First-principles data

According to r2SCAN + spin-orbit coupling, NaMnCrCl6 [P-31c] has a chromium orbital moment m_orb for S ∥ c of -0.018 μB and an orbital magnetic moment of chromium with spins along [1 −1 0] of -0.018 μB. At the r2SCAN + spin-orbit coupling level, C8H6ClN3O2S4 [P-1] shows a magnitude of the valence-band spin splitting of 0.00 meV, a spin-splitting parameter α of the valence band of 0.00 eV Å, a spin-splitting energy ΔE (CB) of 0.00 meV and a spin-splitting parameter α of the conduction band of 0.00 eV Å. According to r2SCAN meta-GGA, ZnBeSe2 [Pna21] has a 3d-projected electron count per Zn site in the occupied bands of 10, a zinc 3d band centre (filled states only, valence band top at zero) of -6.41 eV, a 4p-projected electron count per Se site in the occupied bands of 4.8 and a selenium 4p band centre (filled states only, valence band top at zero) of -2.63 eV. According to r2SCAN meta-GGA, V4Cr3Co [Pmmm] (remark: metallic, and in good metals electrons carry most of the heat) has a ratio of bulk to shear moduli (K/G) of 1.58, a vl of 5.98 km/s, a transverse speed of sound of 3.50 km/s, a mean sound speed of 3.88 km/s, a Debye temperature TD of 499 K and a minimum lattice thermal conductivity κ_min of 1.3 W/(m K). According to r2SCAN meta-GGA, CaInGa2 [P4/mmm] has an electric field gradient Vzz at Ca of -0.55 ×10²¹ V/m², an electric field gradient asymmetry η at the calcium nucleus of 0.00, a magnitude of CQ(Ca) of 0.540 MHz, a maximum calcium nuclear quadrupole resonance (NQR) frequency of 0.116 MHz, an electric field gradient Vzz at In of 5.34 ×10²¹ V/m² and an electric field gradient asymmetry η at the indium nucleus of 0.00. According to r2SCAN meta-GGA, Sr3In2Al2 [C2/m] has a real relative permittivity (n² − k²) at 633 nm of -2.0 and an optical dielectric constant (imaginary part, 633 nm) of 16. According to r2SCAN meta-GGA, Cu8Ge2Si [Immm] has an unscreened Drude ħω_p of 6.01 eV, an unscreened plasma energy (minimum over polarisation directions) of 5.44 eV, a lowest volume plasmon energy Ep of 16.59 eV, a −Re(ε)/Im(ε) at a wavelength of 633 nm of 0.56, a total solar absorptance of an opaque surface of 33 % and a light transmittance τv of a 10 nm layer of 37 %. At the r2SCAN meta-GGA level, EuHg3 [P63/mmc] shows an unscreened Drude ħω_p of 4.45 eV, an unscreened plasma energy (minimum over polarisation directions) of 4.27 eV, a lowest volume plasmon energy Ep of 6.69 eV, a −Re(ε)/Im(ε) at a wavelength of 633 nm of 0.54, a total solar absorptance of an opaque surface of 31 % and a light transmittance τv of a 10 nm layer of 32 %. According to r2SCAN+rVV10 shifted to the HSE06 gap, Tl2HgGeTe4 [I-42m] has a refractive index in the long-wavelength limit of 3.70, a high-frequency relative permittivity of 13.7, an index of refraction at 589 nm of 4.01, a birefringence Δn at long wavelengths of 0.171, a birefringence (λ = 589 nm) of 0.863 and a photon energy at which the direct absorption coefficient reaches 1 μm⁻¹ of 0.88 eV. According to r2SCAN meta-GGA, Rb2Au3 [Immm] has a reflectance at 450 nm of 43 %, a reflectance at 550 nm of 42 %, a reflectance at 633 nm of 36 % and a reflectance at 650 nm of 36 %. According to r2SCAN meta-GGA, Y2NiSb2 [P6_3/mmc] has an Y 4d contribution to N(EF) in states per eV per Y atom of 0.30, a Ni 3d contribution to N(EF) in states per eV per Ni atom of 0.18, a Sb 5s contribution to N(EF) in states per eV per Sb atom of 0.001 and a Sb 5p contribution to N(EF) in states per eV per Sb atom of 0.058. According to r2SCAN+rVV10, Fr2HCl [R-3m] has a splitting of the top two valence bands of 2.21 eV. At the r2SCAN+rVV10 level, CsMo6Te7 [R-3] shows a mean atoms-in-molecules (AIM) basin volume for Cs of 38.3 Å³, a mean atoms-in-molecules (AIM) basin volume for Mo of 15.3 Å³ and a mean atoms-in-molecules (AIM) basin volume for Te of 37.1 Å³. According to r2SCAN meta-GGA, Zr3NiBi [P2_1/m] has a magnitude of CQ(Bi) of 87.5 MHz and a maximum bismuth nuclear quadrupole resonance (NQR) frequency of 14.5 MHz. At the r2SCAN meta-GGA level, TiRhCu [C2/c] shows an electronic density of states at the Fermi level N(EF) of 0.43 per eV per atom. At the r2SCAN shifted to the HSE06 gap + spin-orbit coupling level, La2O2ICl [P4mm] shows a n(E ⊥ c) at 589 nm of 2.09 and a refractive index at 589 nm for light polarized along c of 2.04. According to r2SCAN meta-GGA, Y4Ni3Ge8 [Pmm2] has a perceptual lightness L* of 76, a CIE 1976 a* coordinate of 0.00, a CIELAB b* of 2 and a CIELAB chroma C* of 2. At the r2SCAN meta-GGA level, V2WIr5 [Pbam] shows a perceptual lightness L* of 83, a CIE 1976 a* coordinate of 1, a CIELAB b* of 0.00 and a CIELAB chroma C* of 1. According to r2SCAN meta-GGA, In2PaVO8 [Cmmm] has a formation energy of -2.55 eV atom⁻¹. At the r2SCAN meta-GGA level, LaYMg3 [Imma] shows a Drude plasma energy ħΩ_p of 1.80 eV, an rms band velocity at the Fermi level of 2.22 ×10⁵ m/s, an interconnect figure of merit ρλ of 37.9 ×10⁻¹⁶ Ω m², a min. plasma freq. of 1.68 eV, a ħω_p (max) of 1.88 eV and a ρλ product along the best axis of 35.9 ×10⁻¹⁶ Ω m². According to r2SCAN meta-GGA, Hf3Cu2Al4 [C2/m] has a Hf 5d contribution to N(EF) in states per eV per Hf atom of 0.79, a Cu 3d contribution to N(EF) in states per eV per Cu atom of 0.14 and an Al 3p contribution to N(EF) in states per eV per Al atom of 0.17. At the r2SCAN meta-GGA level, YSiF7 [P21/c] shows a stiffness coefficient c11 of 148 GPa, a stiffness coefficient c12 of 43.6 GPa, a stiffness coefficient c13 of 56.1 GPa, a stiffness coefficient c22 of 91.2 GPa, a stiffness coefficient c23 of 46.0 GPa and a stiffness coefficient c33 of 134 GPa. At the r2SCAN meta-GGA level, Y5Ru4Pd [P4/mmm] shows a first-neighbor distance r(Y–Ru) of 2.89 angstrom and a first-neighbor distance r(Y–Pd) of 3.01 angstrom. According to r2SCAN meta-GGA, Ca3ScMg4 [P4/mmm] has a magnetic moment per atom of 0.03 μ_B/atom. At the r2SCAN meta-GGA level, Ba2Ni2Au [Immm] shows a volume of 24.5 Å3/atom. At the r2SCAN+rVV10 level, Ag2PdGeSe4 [I-4] shows an electric field gradient Vzz at Ge of -0.26 ×10²¹ V/m², an electric field gradient asymmetry η at the germanium nucleus of 0.00, a magnitude of CQ(Ge) of 1.24 MHz, a maximum germanium nuclear quadrupole resonance (NQR) frequency of 0.207 MHz, an electric field gradient Vzz at Se of 23.7 ×10²¹ V/m² and an electric field gradient asymmetry η at the selenium nucleus of 0.33. According to r2SCAN+rVV10, CsNaAg2Po2 [P-3m1] has a formation energy of -0.56 eV atom⁻¹. At the r2SCAN meta-GGA level, La2Y [Pnma] shows a magnetic moment per atom of 0.00 μ_B/atom. At the r2SCAN+rVV10 level, C8H8O3S [P2_1/c] shows a formation energy of -0.28 eV atom⁻¹. At the r2SCAN+U level, Ba2MnO4 [Pnma] shows a slope of Eg versus pressure of 2.8 meV/GPa, a theoretical band gap volume deformation potential of -0.19 eV, a theoretical direct-gap volume deformation potential aV of -0.19 eV, a volume scaling exponent of the magnetic moment of 0.13 and a bulk modulus −V(∂P/∂V) of 68.6 GPa. At the r2SCAN meta-GGA level, Ca2Pt2InGe3 [Cm] shows an unscreened Drude ħω_p of 4.48 eV, an unscreened plasma energy (minimum over polarisation directions) of 4.11 eV, a lowest volume plasmon energy Ep of 14.16 eV, a total solar absorptance of an opaque surface of 45 %, a light transmittance τv of a 10 nm layer of 30 % and a spectral width of the hyperbolic regime of 0.00 eV. According to r2SCAN+rVV10, TlAgSr2Br6 [R3] has an electron DOS mass mde of 0.87 m0, an effective density of states in the conduction band at 300 K of 2e+19 cm⁻³, a gap to the next-higher conduction band of 1.17 eV, a hole eff. mass of 2.1 m0, a hole density-of-states effective mass of 4.8 m0 and an effective density of states at the valence band edge at 300 K of 2.6e+20 cm⁻³.